| Compound | Symmetry | System | Method | Remark | Energy in BEEF-vdW above the mixture of its competing phases [meV per atom] |
|---|---|---|---|---|---|
| W₇Os₃B₂C₆ | P6̄m2 | compare: mixture | BEEF-vdW against the same mixture | - | 10 |
| Cs4Sn2S5 | Cm | compare: mixture | BEEF-vdW against the same mixture | - | 9 |
| NaRh2AsO6 | C2/m | compare: mixture | BEEF-vdW against the same mixture | - | -28 |
| Mo₂CH | R3̄m | compare: mixture | BEEF-vdW against the same mixture | - | 83 |
| RbKCl | P4/nmm | compare: mixture | BEEF-vdW against the same mixture | - | 62 |
| Cs3(N3)Se | P-421m | compare: mixture | BEEF-vdW against the same mixture | relaxed again to a volume 8% larger than its try's | 35 |
| Zn₂TcO₄ | Imm2 | compare: mixture | BEEF-vdW against the same mixture | - | 42 |
| Si₂O₃(SO₄) | C2 | compare: mixture | BEEF-vdW against the same mixture | - | -11 |
| Li2Tl | Cmcm | compare: mixture | BEEF-vdW against the same mixture | - | -1 |
| LiCaScF₆ | P3̄1c | compare: mixture | BEEF-vdW against the same mixture | - | -33 |
| NaLu₂HF₆ | P3 | compare: mixture | BEEF-vdW against the same mixture | - | 37 |
| B32 LiIn | - | compare: mixture | BEEF-vdW against the same mixture | - | 17 |
| LuScF₆ | Fm3̄m | compare: mixture | BEEF-vdW against the same mixture | - | -12 |
| LiScZr₂O₆ | Pmn2₁ | compare: mixture | BEEF-vdW against the same mixture | - | 12 |
| Na2Pd2O3 | P-1 | compare: mixture | BEEF-vdW against the same mixture | - | 37 |
| KTcO(PO₄) | C2/c | compare: mixture | BEEF-vdW against the same mixture | - | 74 |
| Ta₂TcN₂ | I4/mmm | compare: mixture | BEEF-vdW against the same mixture | - | 2 |
| Al₂Si₂O₇ | P3̄1m | compare: mixture | BEEF-vdW against the same mixture | - | 28 |
| ThOs₃B₂ | P6/mmm | compare: mixture | BEEF-vdW against the same mixture | - | 47 |
| Zr₂CAs | P6₃/mmc | compare: mixture | BEEF-vdW against the same mixture | - | 17 |
| CaHfF₆ | Fm3̄m | compare: mixture | BEEF-vdW against the same mixture | - | -62 |